With r²SCAN+rVV10, we obtain for a tetragonal Na<sub>4</sub>Cd<sub>2</sub>Bi<sub>2</sub>O(103) slab in I4/mmm a surface formation energy of 0.52 J m⁻².
Calculations on a monoclinic AgIn(SeO<sub>4</sub>)<sub>2</sub>(11-2) slab in C2/m with DFT-r2SCAN yield a surface formation energy of 0.49 J m⁻².
With DFT-r2SCAN, we obtain for a tetragonal MnFeCo(110) slab in I4mm a surface formation energy of 2.19 J m⁻².
Calculations on an orthorhombic CsBa<sub>3</sub>PbBi(001) slab in Pmc2<sub>1</sub> with r²SCAN+rVV10 (remark: may be polar) yield a surface formation energy of 0.47 J m⁻².
With r²SCAN+rVV10, we obtain for a hexagonal MoMnRh<sub>6</sub>(10-10) slab in P-6m2 a surface formation energy of 2.81 J m⁻².
Calculations on the (100) surface of MgHg4Zn3S8 in P-4 with r²SCAN+rVV10 yield a surface formation energy of 0.58 J m⁻².
Calculations on a lacunar spinel GaNb<sub>4</sub>S<sub>8</sub>(100) slab with DFT-r2SCAN yield a surface formation energy of 0.40 J m⁻².
Calculations on a tetragonal MnFe<sub>8</sub>(321) slab in I4/mmm with DFT-r2SCAN yield a surface formation energy of 2.57 J m⁻².
Calculations on a hexagonal InMo<sub>3</sub>S<sub>3</sub>(12-30) slab in P6<sub>3</sub>/m with r²SCAN+rVV10 yield a surface formation energy of 0.34 J m⁻².
Calculations on the (10-10) surface of MnRu3 in P63/mmc with DFT-r2SCAN yield a surface formation energy of 2.69 J m⁻².
With DFT-r2SCAN, we obtain for a tetragonal Nb<sub>4</sub>O<sub>5</sub>(110) slab in P4<sub>2</sub>/nmc a surface formation energy of 1.86 J m⁻².
With DFT-r2SCAN, we obtain for a monoclinic AuGaSe<sub>2</sub>(11-2) slab in C2 (remark: may be polar) a surface formation energy of 0.32 J m⁻².
With r²SCAN+rVV10, we obtain for a cubic K<sub>8</sub>LiV<sub>4</sub>Mn<sub>3</sub>H<sub>24</sub>(100) slab in Pm-3m a surface formation energy of 0.56 J m⁻².
With DFT-r2SCAN, we obtain for the (01-12) surface of CoNi2 in P-3m1 a surface formation energy of 2.42 J m⁻².
Calculations on the (101) surface of LiMoO2 in I41/amd with r²SCAN+U yield a surface formation energy of 1.44 J m⁻².
Calculations on the (0001) surface of TaVC in P3m1 with DFT-r2SCAN yield a surface formation energy of 2.88 J m⁻².